Q: What does vdW-DF-cx give for LiTi<sub>2</sub>S<sub>4</sub> in No. 164?
A: The calculated band gap is 0.00 eV.

Q: What does HSE06 give for TlO(NO<sub>3</sub>) in No. 54?
A: The calculated band gap is 1.40 eV.

Q: What does r²SCAN give for RhPdIn<sub>2</sub> in No. 225?
A: The calculated band gap is 0.00 eV.

Task: estimate the HSE06 result for La2AsO2 in P-1.
Answer: calculated band gap 0.95 eV